Simulation summary

- Cu8O7 (copper oxide) (space group Cm), (0 0 1) slab, O termination above O and Cu and, on the other side, O termination above 4 Cu: r2SCAN surface energy γ̄ (mean of top and bottom surfaces) 0.91 J/m², mean tensile surface stress τ (in-plane average) 1.7 N/m
- ordered ScTiSb0.5As0.5 (space group I4mm), (1 0 1) slab, Sc termination above As and, on the other side, Ti termination above Sc: r2SCAN surface energy γ̄ (mean of top and bottom surfaces) 1.54 J/m², mean tensile surface stress τ (in-plane average) 0.6 N/m
- Rh2GeSb (space group Pmc21), (0 1 0) slab, Ge termination above Rh and, on the other side, Sb termination above Rh: r2SCAN surface energy γ̄ (mean of top and bottom surfaces) 1.45 J/m², mean tensile surface stress τ (in-plane average) -0.2 N/m
- filled skutterudite Co4SnSb12, (2 1 1) slab, half a plane of Sb termination above Co2SnSb2 and, on the other side, half a plane of Sb termination above Sb: r2SCAN surface energy γ̄ (mean of top and bottom surfaces) 0.78 J/m², mean tensile surface stress τ (in-plane average) 0.8 N/m
- yttrium fluoroselenide (YSeF) (space group P21/m), (1 0 -1) slab, Se termination above Y (out of YSe) and Se and, on the other side, Se (out of YSe) termination above F: r2SCAN surface energy γ̄ (mean of top and bottom surfaces) 0.64 J/m², occupied surface-state level above the bulk VBM 0.52 eV, mean tensile surface stress τ (in-plane average) 0.9 N/m
- ZrGa2 (space group Cmmm), (110) surface, ending in Ga over Zr and, on the other side, ending in Ga over Ga and Zr: r2SCAN surface energy γ̄ (mean of top and bottom surfaces) 1.61 J/m², mean tensile surface stress τ (in-plane average) 2.7 N/m
- B2 YbTl, (1 1 1) slab, Yb termination above Tl and, on the other side, Tl termination above Yb: r2SCAN surface energy γ̄ (mean of top and bottom surfaces) 0.88 J/m², mean tensile surface stress τ (in-plane average) 0.9 N/m
- famatinite-type Cu3AsSe4, (1 1 0) slab, Cu2Se2 termination above CuAsSe2 and, on the other side, CuAsSe2 termination above Cu2Se2: r2SCAN surface energy γ̄ (mean of top and bottom surfaces) 0.31 J/m², mean tensile surface stress τ (in-plane average) 0.7 N/m
- SbP3O9 (space group Cc), (3 1 -2) slab, O termination above O and O and, on the other side, SbO2 termination above O: r2SCAN surface energy γ̄ (mean of top and bottom surfaces) 0.71 J/m², mean tensile surface stress τ (in-plane average) 0.1 N/m
- NbNiTe5 (niobium nickel telluride) (space group Cmcm), (0 4 1) slab, half a plane of Te termination above half a plane of Te, Te, Nb, NiTe (out of NiTe2) and Nb and, on the other side, Te (out of NiTe2) termination above Te, half a plane of Te, Ni, half a plane of Te and Te: r²SCAN+rVV10 surface energy γ̄ (mean of top and bottom surfaces) 0.33 J/m², mean tensile surface stress τ (in-plane average) 0.1 N/m
- intermetallic Mg4Ag2In5 (space group P2/m), (1 0 0) slab, In termination above In and In and, on the other side, Mg termination above Mg and In: r2SCAN surface energy γ̄ (mean of top and bottom surfaces) 0.58 J/m², mean tensile surface stress τ (in-plane average) 1.0 N/m
- copper zinc tin sulfide (Cu2ZnSnS4) (space group I-42m), (1 1 0) slab, ZnSnS2 termination above Cu2S2 and, on the other side, Cu2S2 termination above ZnSnS2: r2SCAN surface energy γ̄ (mean of top and bottom surfaces) 0.55 J/m², mean tensile surface stress τ (in-plane average) 0.5 N/m
- Sc3ZrSb4 (space group Cmmm), (010) surface, ending in ScZrSb2 over Sc2Sb2 and, on the other side, ending in Sc2Sb2 over ScZrSb2: r²SCAN+rVV10 surface energy γ̄ (mean of top and bottom surfaces) 0.76 J/m², mean tensile surface stress τ (in-plane average) 1.5 N/m
- MgCo6AsP3 (space group Amm2), (0 1 1) slab, half a plane of AsP termination above Co: r2SCAN surface energy γ̄ (mean of top and bottom surfaces) 1.71 J/m², mean tensile surface stress τ (in-plane average) 2.1 N/m
- Bi4Sb3Te (space group Pm), (0 0 1) slab, Bi termination above SbTe and, on the other side, Bi termination above 2 Sb: r²SCAN+rVV10 surface energy γ̄ (mean of top and bottom surfaces) 0.54 J/m², mean tensile surface stress τ (in-plane average) 0.5 N/m
- SrTiVO5 (strontium titanium vanadium oxide) (space group C2/c), (0 0 1) slab, O termination above Ti and, on the other side, O termination above SrVO: r2SCAN surface energy γ̄ (mean of top and bottom surfaces) 1.22 J/m², mean tensile surface stress τ (in-plane average) -2.0 N/m
- barium iron tantalate (Ba2FeTaO6) (space group Fm-3m), (1 0 0) slab, FeTaO4 termination above Ba2O2 and, on the other side, Ba2O2 termination above FeTaO4: r²SCAN+U surface energy γ̄ (mean of top and bottom surfaces) 1.21 J/m², occupied surface-state level above the bulk VBM 0.96 eV, mean tensile surface stress τ (in-plane average) 2.3 N/m
- BaV13O18 (barium vanadium oxide) (space group P1), (2 -3 2) slab, BaV13O18 termination above BaV13O18: r²SCAN+U surface energy γ̄ (mean of top and bottom surfaces) 1.21 J/m², mean tensile surface stress τ (in-plane average) 1.8 N/m
- intermetallic Co13Ga3 (space group Amm2), (1 1 1) slab, Co6Ga2 termination above Co7Ga and, on the other side, Co7Ga termination above Co6Ga2: r2SCAN surface energy γ̄ (mean of top and bottom surfaces) 1.97 J/m², mean tensile surface stress τ (in-plane average) 3.2 N/m
- isoferroplatinum (FePt3), (1 0 0) slab, 2 Pt termination above FePt and, on the other side, FePt termination above 2 Pt: r2SCAN surface energy γ̄ (mean of top and bottom surfaces) 2.24 J/m², mean tensile surface stress τ (in-plane average) 2.9 N/m
- La4Ni3O10 (space group I4/mmm), (001) surface, ending in O over La, NiO2 and LaO: r2SCAN surface energy γ̄ (mean of top and bottom surfaces) 1.10 J/m², mean tensile surface stress τ (in-plane average) 3.5 N/m
- Cu2InO4 (copper indium oxide) (space group I41/a), (1 0 1) slab, O termination above InO and, on the other side, O termination above O and 3 Cu: r2SCAN surface energy γ̄ (mean of top and bottom surfaces) 1.38 J/m², mean tensile surface stress τ (in-plane average) 1.4 N/m
- Ba3YMnS6 (barium yttrium manganese sulfide) (space group R-3c), (10-11) slab, S termination above BaY and, on the other side, Ba termination above S: r²SCAN+rVV10 surface energy γ̄ (mean of top and bottom surfaces) 0.82 J/m², mean tensile surface stress τ (in-plane average) 0.5 N/m
- CaMnFeP2 (calcium manganese iron phosphide) (space group I-4m2), (1 0 1) slab, P termination above Fe and, on the other side, P termination above Mn: r2SCAN surface energy γ̄ (mean of top and bottom surfaces) 1.02 J/m², mean tensile surface stress τ (in-plane average) -0.6 N/m
- EuPtAs (space group I41md), (001) surface, ending in half a plane of Pt over Eu and, on the other side, ending in half a plane of Pt over As: r2SCAN surface energy γ̄ (mean of top and bottom surfaces) 1.30 J/m², mean tensile surface stress τ (in-plane average) 0.4 N/m
- AlB2-type niobium diboride, (0001) slab, Nb termination above 2 B and, on the other side, 2 B termination above Nb: r2SCAN surface energy γ̄ (mean of top and bottom surfaces) 2.97 J/m², mean tensile surface stress τ (in-plane average) 1.5 N/m
- GdY15O24 (gadolinium yttrium oxide) (space group C2), (0 0 1) slab, YO2 termination above O, 2 Y, O, YO2, YO3 and 2 Y and, on the other side, YO3 termination above GdY: r2SCAN surface energy γ̄ (mean of top and bottom surfaces) 1.33 J/m², occupied surface-state level above the bulk VBM 0.29 eV, E_CBM − ESS (lowest unoccupied surface state) 0.76 eV, mean tensile surface stress τ (in-plane average) 0.3 N/m
- intermetallic ZrNi4Zn (space group F-43m), (1 0 0) slab, Zn termination above 2 Ni and, on the other side, 2 Ni termination above Zr: r2SCAN surface energy γ̄ (mean of top and bottom surfaces) 2.29 J/m², mean tensile surface stress τ (in-plane average) 2.0 N/m
- SrCaPd2Zn (space group Imm2), (011) surface, ending in Pd over Sr and, on the other side, ending in Zn over Pd and Ca: r2SCAN surface energy γ̄ (mean of top and bottom surfaces) 0.87 J/m², mean tensile surface stress τ (in-plane average) 0.7 N/m
- Sr6Y2Al4O15 (strontium yttrium aluminum oxide) (space group C2), (0 0 1) slab, SrO termination above Sr and, on the other side, Sr termination above O: r2SCAN surface energy γ̄ (mean of top and bottom surfaces) 1.30 J/m², occupied surface-state level above the bulk VBM 0.90 eV, E_CBM − ESS (lowest unoccupied surface state) 1.24 eV, mean tensile surface stress τ (in-plane average) -0.6 N/m
- yttrium iridate (Y2Ir2O7) (space group Fd-3m), (1 1 0) slab, half a plane of O termination above YIr and, on the other side, half a plane of O termination above YIrO3: r2SCAN surface energy γ̄ (mean of top and bottom surfaces) 1.85 J/m², mean tensile surface stress τ (in-plane average) 0.1 N/m
- ordered Mg0.5Cd0.5Te (space group Pm), (1 0 1) slab, CdTe (out of MgCdTe2) termination above MgCdTe2 and, on the other side, MgTe (out of MgCdTe2) termination above MgCdTe2: r²SCAN+rVV10 surface energy γ̄ (mean of top and bottom surfaces) 0.36 J/m², mean tensile surface stress τ (in-plane average) 0.1 N/m